- H_i near the SiO₂/Si-strained Si₀.₅Ge₀.₅(001) interface, 0.9 Å into the amorphous SiO2 from interface 2, bonded to 1 O at charge +1, bonded to 1 Si at charge -1, Fermi level at the VBM of Si0.5Ge0.5, against H2 molecules: HISS (remark: one site in one model; its rebonding leaves an atom further out short of a bond; not checked against measurements) formation energy (charge 0) 1.35 eV
- NiAl (Pm-3m), Si-O pair (Si on Al's site and O off-centre on a vacant Ni site), CsCl type structure, 108-site supercell, 3.79 Å apart, on lattice sites 4.75 Å apart, sharing 1 host neighbour, O beside 4 Al and 1 Ni: r2SCAN change in the relaxation volume on pairing 0.2 Å³, largest displacement of a host atom 0.36 Å, Bader charge of Si 0.24 e, shortest Si-Ni distance 2.27 Å, displacement of Si off the lattice site 0.08 Å, Bader charge of O -1.72 e
- hexagonal gallium mononitride, vacancy-S pair (Vac_Ga–S_N), charge +1, spin 3/2, about C3v symmetry, nucleus: Ga with 3 N at 1.92 to 1.93 Å and 1 S at 2.29 Å, 3.32 Å from the atom with the most spin, mean of 3 alike: HSE06 (remark: the ground state is unsure; the isotropic part lacks core polarization) isotropic ⁶⁹Ga hyperfine coupling a 0.11 MHz, axial ⁶⁹Ga hyperfine coupling b (A∥ = a + 2b) 0.96 MHz
- amorphous gallium zinc oxide with an atomic Ga:Zn ratio of 2:1, O atom (neighbours Ga at 1.86 Å (which has 4 O), Zn at 1.96 Å (2 O), Zn at 1.98 Å (5 O); 3.47 Å from the defect) at an O vacancy holding one H (charge -1; as H on metal; the missing O was bonded to 2 Ga and 1 Zn; nearest metals Ga at 1.4 Å, Zn at 1.8 Å, Ga at 2.2 Å, Ga at 3.1 Å and Ga at 3.2 Å): LAK ΔSCF on r2SCAN geometries (remark: not checked against measurements; a learned potential made the glass; metals trap two of the electrons; without the cell's charged background, about 0.2 eV higher per unit of positive charge) core-level O 1s binding-energy shift (relative to its element's mean in the defect-free film) -0.60 eV
- β-Si₃N₄ (0001) facet functionalized with NH₂ at 6.0/nm² and NH at 6.0/nm², N atom (in a molecule with no bond to the surface; bonded to 2 C and Zr; accepting an H bond from N; one of 4 alike) of intact adsorbed Zr(NMe2)4, surface coverage 0.67 nm⁻²: HSE06 ΔSCF on r2SCAN+rVV10 geometries (remark: not checked against measurements) core-level N 1s binding-energy shift (relative to N bonded to 2 C and Zr in gaseous Zr(NMe2)4) -0.68 eV
- SiO₂(101) (α-cristobalite, 4.9 single silanols/nm²), band of the Si-O stretch of OH bonded to Si (mixed with the bend of OH bonded to Si; motion of the slab's own bonds; the lower in wavenumber of 2 such; one mode per cell) at the reacting site before the step Zr-O-H* + HfCl4 → Zr-O-HfCl3* + HCl (earlier: ZrCl4 binds at O-H and loses Cl as HCl, then H2O replaces the grafted group's Cl with OH, releasing HCl (three times)), lateral cell size 1.6 nm²: rev-vdW-DF2 (remark: not checked against measurements) infrared intensity (per cell, field normal to the surface) 2.5 km/mol
- amorphous In-Ga oxide (In:Ga = 3:1), O atom (bonded to 4 In; 3.57 Å from the defect) at an O vacancy holding one H (charge +1; as H on metal; the missing O was bonded to 3 In and 1 Ga; nearest metals In at 2.0 Å, In at 2.4 Å, Ga at 2.5 Å, In at 2.6 Å and In at 2.8 Å): r2SCAN (remark: such values missed their lab check; a learned potential made the glass; includes a lasting rearrangement of the glass) quadrupole coupling C_Q of ¹⁷O 1.12 MHz, field-gradient asymmetry η 0.87
- AlI adsorbed on Al-terminated D023-ZrAl3(110): detailed balance with unit sticking on RPBE//rev-vdW-DF2 (remark: the same calculation in rev-vdW-DF2 missed its lab check on binding energies) log10 of the desorption rate constant in s⁻¹ (200 °C) -1.2, log10 of the desorption rate constant in s⁻¹ (300 °C) 1.8, log10 of the desorption rate constant in s⁻¹ (400 °C) 3.8